Computed values

SrCa<sub>2</sub>LaTe<sub>4</sub> in P2/m
functional: r2SCAN+rVV10
ΔH<sub>f</sub>: -1.90 eV/atom

potassium tetrabromoindate in Pnna
functional: r2SCAN+rVV10
ΔH<sub>f</sub>: -1.34 eV/atom

Fe<sub>6</sub>Zn<sub>2</sub>Al in C2/m
functional: r²SCAN
ΔH<sub>f</sub>: 0.00 eV/atom

Ba<sub>2</sub>PdPt<sub>3</sub>Ge<sub>4</sub> in P-4m2
functional: r²SCAN
ΔH<sub>f</sub>: -0.79 eV/atom

RbPb<sub>2</sub>P<sub>5</sub>O<sub>15</sub> in Pc
functional: r²SCAN
ΔH<sub>f</sub>: -2.24 eV/atom

Fe<sub>5</sub>Ga<sub>2</sub>Al in I4/mmm
functional: r²SCAN
ΔH<sub>f</sub>: -0.07 eV/atom

CaNbVO<sub>6</sub> in P-31c
functional: r²SCAN
ΔH<sub>f</sub>: -2.89 eV/atom

Mg<sub>2</sub>Ni<sub>6</sub>N in Fm-3m
functional: r²SCAN
ΔH<sub>f</sub>: -0.17 eV/atom

MnPt<sub>2</sub>Zn in P4/mmm
functional: r²SCAN
ΔH<sub>f</sub>: -0.68 eV/atom

Sr<sub>6</sub>IrAu<sub>2</sub> in Pnnm
functional: r²SCAN
ΔH<sub>f</sub>: -0.45 eV/atom

dirhodium trisulfide in R-3c
functional: r²SCAN
ΔH<sub>f</sub>: -0.63 eV/atom
measured: Rh2S3 (orthorhombic, Pbcn): formation enthalpy -243 kJ/mol, or -0.504 eV/atom (298 K)

Sr2Au3ZnGa4 in P-4m2
functional: r²SCAN
ΔH<sub>f</sub>: -0.59 eV/atom

Sr<sub>2</sub>CaPbSe<sub>4</sub> in P2/m
functional: r2SCAN+rVV10
ΔH<sub>f</sub>: -1.93 eV/atom

Ag<sub>3</sub>RuI<sub>2</sub>Cl<sub>6</sub> in C2/m
functional: r2SCAN+rVV10
ΔH<sub>f</sub>: -0.60 eV/atom

NiMn3O8 in R-3m
functional: r2SCAN+U
ΔH<sub>f</sub>: -1.49 eV/atom

Mg<sub>3</sub>In<sub>2</sub>Cl<sub>8</sub> in C2/m
functional: r2SCAN+rVV10
ΔH<sub>f</sub>: -1.82 eV/atom